DFT results

Formula  Theory  Remark  Result
amorphous tin gallium tungsten silicon oxide (Ga/(Sn+Ga+W+Si) = 0.14, W/(Sn+Ga+W+Si) = 0.14, Si/(Sn+Ga+W+Si) = 0.09)  r²SCAN+rVV10  a learned potential made the glass  density 6.115 g/cm^3; elastic modulus 102 GPa; mean cationic coordination number ⟨CN⟩ 5.40; average bond distance 1.984 Å; formation energy per atom -1.92 eV per atom
amorphous aluminum calcium silicon oxide (Ca/(Al+Ca+Si) = 0.23, Si/(Al+Ca+Si) = 0.23)  r²SCAN+rVV10  a learned potential made the glass  density 2.814 g/cm^3; elastic modulus 87.5 GPa; mean cationic coordination number ⟨CN⟩ 4.59; average bond distance 1.934 Å; formation energy per atom -3.21 eV per atom
a-Se-Ge-Ga (26 at.% Ge and 8 at.% Ga, balance Se)  a learned potential  -  density 4.175 g/cm^3; total atomic number density 32.83 atoms/nm³; average coordination number 2.738
amorphous hafnium titanium silicon oxide (Hf0.58Ti0.36Si0.06O2)  r²SCAN+rVV10  a learned potential made the glass  density 7.235 g/cm^3; elastic modulus 137 GPa; mean cationic coordination number ⟨CN⟩ 6.09; average bond distance 2.039 Å; formation energy per atom -3.53 eV per atom